Calculated properties

When O_i in a-In-Ga-Zn-O (In:Ga:Zn = 2:3:1) (at the position where it settles into a peroxide moiety at charge 0, one O bridging In atoms at 2.11 and 2.17 Å, the other bridging In atoms at 2.12 and 2.12 Å) is calculated with HSE06 (remark: a learned potential made the glass; not checked against measurements, and a related check on crystals missed; a single hole may be bound too weakly; one site in one model; includes a lasting rearrangement of the glass; a lower form of another sort isn't counted), the transition level ε(2-/-) measured down from the CBM is 1.63 eV and the transition level ε(2-/-) measured from the VBM is 0.87 eV.